Simulation summary

Rh<sub>2</sub>PtZn [Cm]; r²SCAN; electrons per atom (filled shells, Rh 4d): 8.3; band centre from the Fermi level (filled shells, Rh 4d): -2.68 eV; electrons per atom (filled shells, Pt 5d): 9.0; band centre from the Fermi level (filled shells, Pt 5d): -3.70 eV; electrons per atom (filled shells, Zn 3d): 10; band centre from the Fermi level (filled shells, Zn 3d): -7.20 eV
ZrFe<sub>4</sub>In [F-43m]; r²SCAN; electrons per atom (filled shells, Zr 4d): 3.3; band centre from the Fermi level (filled shells, Zr 4d): -2.24 eV; electrons per atom (filled shells, Fe 3d): 6.7; band centre from the Fermi level (filled shells, Fe 3d): -2.40 eV; electrons per atom (filled shells, In 5s): 1.2; band centre from the Fermi level (filled shells, In 5s): -6.62 eV
GdCd3 [P63/mmc]; r²SCAN; electrons per atom (filled shells, Gd 5d): 3.0; band centre from the Fermi level (filled shells, Gd 5d): -1.65 eV; electrons per atom (filled shells, Gd 4f): 7.0; band centre from the Fermi level (filled shells, Gd 4f): -5.79 eV; electrons per atom (filled shells, Cd 4d): 10; band centre from the Fermi level (filled shells, Cd 4d): -9.09 eV
Pr<sub>2</sub>Ni<sub>3</sub>Ge<sub>5</sub> [Ibam]; r²SCAN; electrons per atom (filled shells, Pr 5d): 2.4; band centre from the Fermi level (filled shells, Pr 5d): -3.06 eV; electrons per atom (filled shells, Ni 3d): 8.9; band centre from the Fermi level (filled shells, Ni 3d): -2.31 eV; electrons per atom (filled shells, Ge 4s): 1.4; band centre from the Fermi level (filled shells, Ge 4s): -9.10 eV